Crystal	Space group	Method	Result
BaCa4Si2N6	C2/c	HSE06	calculated lowest direct bandgap 3.37 eV; calculated SOC-corrected band gap 3.21 eV
Zn(N₃)₂	C2	HSE06	calculated lowest direct bandgap 5.30 eV; crystal density 2.36 g/cm3; formation energy with respect to competing phases 483 meV/atom